DFT results

Calculations on hcp Mg (P63/mmc) with AM05 yield a K_0 of 38 GPa. In the lab, it shows a bulk modulus of 35 GPa (hcp, 298 K).